Computed values

## KAg3Sn4Si6As12 in R3m
r2SCAN+rVV10 results
volume: 23.6 Å³/atom

## tetragonal PbTh2O2 in I4/mmm, (116) surface plane
r²SCAN results
surface energy: 1.15 J/m2